Computed values

* tetragonal ordered Mg₀.₅Cd₀.₅Te in No. 115: r2SCAN+rVV10 distance to the next valence band 0.00 eV
* triclinic C₉H₁₉O₅P in No. 2: r2SCAN+rVV10 distance to the next valence band 0.00 eV
* NH4SbCl6 in C2/c: r2SCAN+rVV10 distance to the next valence band 0.00 eV
* Li2AlB5O10 in P21/c: DFT-r2SCAN distance to the next valence band 0.00 eV
* orthorhombic NaInSiS₄ in No. 63: DFT-r2SCAN distance to the next valence band 0.22 eV
* monoclinic Y₅O₄(TeO₃)₂Br₃ in No. 12: DFT-r2SCAN distance to the next valence band 0.00 eV
* tetragonal zinc indium selenide in No. 82: r2SCAN+rVV10 distance to the next valence band 0.00 eV
* Li2Tl2MgF6 in R-3m: DFT-r2SCAN distance to the next valence band 0.01 eV
* SrAuScTe3 in P21/m: r2SCAN+rVV10 distance to the next valence band 0.30 eV
* tetragonal Rb₂TlZrOF₅ in No. 107: DFT-r2SCAN distance to the next valence band 1.08 eV
* monoclinic Cs₂Ag₃Br₅ in No. 12: r2SCAN+rVV10 distance to the next valence band 0.09 eV
* triclinic C₆H₉CdCl₂N₃S in No. 2: r2SCAN+rVV10 distance to the next valence band 0.01 eV